Simulation summary

InGaZnO4 in the amorphous state, O atom (neighbours Zn at 1.86 Å (which has 2 O), Zn at 2.00 Å (4 O), Zn at 2.01 Å (4 O), Zn at 2.04 Å (4 O); 2.8 Å from the defect) at an O vacancy (charge +1; the missing O was bonded to 1 Ga and 2 Zn; nearest metals Zn at 1.8 Å, Ga at 1.8 Å, Zn at 2.3 Å, Zn at 2.6 Å and Zn at 3.2 Å)
functional: LAK on r²SCAN geometries
remark: not checked against measurements; a learned potential made the glass; it may ionize in a larger cell; this form is never the stable one in HSE06
isotropic hyperfine interaction constant of the ¹⁷O nucleus: -45.4 MHz
smallest-magnitude principal component of the oxygen-17 hyperfine interaction: -31.8 MHz
intermediate-magnitude principal component of the oxygen-17 hyperfine interaction: -31.9 MHz
principal value of A(¹⁷O) with the largest magnitude: -72.5 MHz